Computed values

- interstitially incorporated H close to where an amorphous HfO2 film meets a single layer of MoS2, depth of 0.5 Å in amorphous HfO2 from interface 2, 1 O neighbor(s) in charge state +1, 1 S neighbor(s) in charge state -1: TASK (remark: one site in one model; shallow levels aren't counted) most stable charge state from VBM to CBM of ML MoS2 1 e